- rock-salt SnTe in Fm-3m, neutral Cu interstitial, 32-atom cell: LAK calculated electronic gap between occupied and empty levels 0.000 eV
- BiSb₃SeTe₅ in #8, neutral tellurium antisite on the antimony site (TeSb) (site 2 of 3), 30-atom simulation cell: r2SCAN+D4 calculated electronic gap between occupied and empty levels 0.000 eV
- In2Al3As4Sb in Cm, neutral Al-on-As antisite (site 3 of 4), 30-atom cell: PBE calculated electronic gap between occupied and empty levels 0.000 eV
- CuPt-ordered InGaAs2 in R3m, Sn substituting for In, under +0.8% of biaxial strain in the (0001) plane ({111} on the underlying cubic axes), 25% Sn: LDA calculated electronic gap between occupied and empty levels 0.000 eV
- ordered Ga₀.₅Al₀.₅Bi in #115, neutral bismuth antisite on the gallium site (BiGa), 32-atom simulation cell: PBE calculated electronic gap between occupied and empty levels 0.000 eV
- SnSi11 in Cm, neutral Si vacancy (site 9 of 11), 36-atom cell: PBEsol calculated electronic gap between occupied and empty levels 0.000 eV
- magnesium indium selenide (MgIn₂Se₄) in #166, neutral indium self-interstitial (Inᵢ), 28-atom simulation cell: LDA calculated electronic gap between occupied and empty levels 0.000 eV
- CuCdMg₄O₆ in #10, neutral oxygen vacancy (VO) (site 3 of 4), 24-atom simulation cell: PBEsol0 (remark: doubtful) calculated electronic gap between occupied and empty levels 0.000 eV, net magnetic moment of the simulation cell (spin only) 0.500 Bohr magnetons, highest spin magnetic moment among all atomic sites 0.209 Bohr magnetons
- ordered Ge₀.₅Si₂.₅N₄ in #6, neutral nitrogen vacancy (VN) (site 8 of 8), 28-atom simulation cell: PBE calculated electronic gap between occupied and empty levels 0.000 eV
- ordered Sn₀.₅Ge₀.₅Te in #123: PBEsol calculated electronic gap between occupied and empty levels 0.000 eV
- TlBiSe2 in R-3m, neutral Tl vacancy, under +1.2% of biaxial strain in the (0001) plane (on the ordered crystal's own axes), 28-atom cell: PBEsol calculated electronic gap between occupied and empty levels 0.000 eV
- Ga3Al2As2Sb3 in Cm: PBE+D3(BJ) calculated electronic gap between occupied and empty levels 0.000 eV
- cubic ruthenium ditelluride: optB86b-vdW calculated electronic gap between occupied and empty levels 0.163 eV
- ordered Mg₀.₇₅Zn₀.₂₅S in #221: PBE+D3(BJ) calculated electronic gap between occupied and empty levels 0.150 eV
- ordered In₀.₅Al₀.₅As in #46, neutral aluminum antisite on the arsenic site (AlAs) (next to 1 Al and 3 In), 32-atom simulation cell: PBEsol calculated electronic gap between occupied and empty levels 0.000 eV
- SnSi3O8 in Cmmm, As substituting for O (next to 3 Si), 1 in 32: PBE0@PBE calculated electronic gap between occupied and empty levels 2.725 eV, net magnetic moment of the simulation cell (spin only) 1 Bohr magnetons, highest spin magnetic moment among all atomic sites 0.363 Bohr magnetons